Simulation summary

Au$_2$MgMnN$_2$Pd$_4$ [I4/mmm, No. 139] was studied in hybrid DFT (HSE06) (remark: not the ground state), where its formation energy equals -0.22 eV per atom. Within DFT (r2SCAN), Ga$_2$S$_2$Te$_2$Zn [C2, No. 5] (remark: without LO-TO splitting) is found to have a highest zone-center phonon frequency of 323 cm⁻¹. Within PET-MAD-S 1.6 (machine-learned potential), Ag$_2$BaS$_3$SeSn [P1, No. 1] is found to have a shear modulus (Hill average) of 15.86 GPa, a Young's modulus (Hill average) of 41.55 GPa, a Poisson's ratio (Hill average) of 0.310, a longitudinal speed of sound in a polycrystal of 3.349 km/s, a transverse speed of sound in a polycrystal of 1.757 km/s and an elastic Debye temperature of 197.1 K. Within PBEsol+DMFT, AsNiS [Pmn2$_1$, No. 31] is found to have a calculated band gap of 0.00 eV. the W-Pt-Al compound WPt$_4$Al$_3$ [P4/mmm, No. 123] was studied in r2SCAN+SOC, where its density of states within about 0.2 eV of the Fermi level equals 0.477 states/eV per atom. Within hybrid DFT (HSE06), AlAs$_2$In$_3$P$_2$ [P3m1, No. 156] (-4.5% axial strain in the [1-100] direction) is found to have a calculated band gap of 0.91 eV. Within PET-MAD-S 1.6 (machine-learned potential), Li$_2$Rb$_2$SSe [P4mm, No. 99] is found to have a volume of 25.0 Å³ per atom. Within DFT (PBEsol), the Ni-Au-Ag compound Ni$_2$AuAg [Fm-3m, No. 225] (in the Ni$_2$AuSn lattice) (remark: without LO-TO splitting) is found to have a highest zone-center phonon frequency of 195 cm⁻¹.